Calculated properties

CsRbTe in P4/nmm by TASK (remark: doubtful) -> mh* (harmonic average over directions) 3.189 m₀
ScLu2TaO7 in Cmcm by HSE06 -> mh* (harmonic average over directions) 1.568 m₀